DFT results

Cu4CdAl (C2/m) was studied in DFT-PBEsol, where its formation energy equals -0.06 eV/atom. Li2MgBeN2 (R3m) was studied in DFT-HSE06 (remark: doubtful: it includes the strain energy of another functional's geometry), where its formation energy equals -0.65 eV/atom. ordered P4Se0.5S2.5 (C2/m) was studied in MACE-MPA-0 (machine-learned potential) (remark: doubtful: it includes the strain energy of another functional's geometry), where its formation energy equals 0.13 eV/atom. Within PET-OMat-S (machine-learned potential), HfV2SnS8 (P2/m) (remark: doubtful: it includes the strain energy of another functional's geometry) is found to have a formation energy of -0.82 eV/atom. Within SOGGA11, yavapaiite-type SrGeP2O8 (C2/m) is found to have a formation energy of -2.12 eV/atom. Within DFT-r2SCAN, CaNi2Pd2Al6 (Amm2) is found to have a formation energy of -0.65 eV/atom. Sr2CuSb2O8 (C2/m) was studied in rSCAN (remark: doubtful: it includes the strain energy of another functional's geometry), where its formation energy equals -1.85 eV/atom. UPdAs2 (P4/nmm) was studied in PET-OMat-S (machine-learned potential), where its formation energy equals -0.65 eV/atom. BaAg2TiSSe3 (Cm) was studied in DFT-r2SCAN, where its formation energy equals -1.16 eV/atom. In4SnS4 (Pa-3) was studied in DFT-r2SCAN, where its formation energy equals -0.67 eV/atom. Within DFT-PBEsol, Ga2Al2B3As7 (R3m) is found to have a formation energy of -0.02 eV/atom. scandium arsenate (P2_1/c) was studied in DFT-PBEsol, where its formation energy equals -2.28 eV/atom. Within MS-PBEl, ordered In0.5Ga0.5P0.5As0.5 (Pmm2) (remark: doubtful: it includes the strain energy of another functional's geometry) is found to have a formation energy of -0.27 eV/atom. Within DFT-PBEsol, ordered Si0.25Ge0.75 (P-4m2) is found to have a formation energy of 0.01 eV/atom. Within PET-OMat-S (machine-learned potential), LiMgLa2Ru2Si4 (C222) is found to have a formation energy of -0.55 eV/atom. AgW3 (Fm-3m) was studied in DFT-PBEsol, where its formation energy equals 0.67 eV/atom.